Computed values

| Crystal | Symmetry | Case | Method | Remark | Maximum local magnetic moment (RPBE) [μB] |
|---|---|---|---|---|---|
| Tb2FeSi2 | No. 12 | compare: elements | RPBE | 4f moments left out | 1.61 |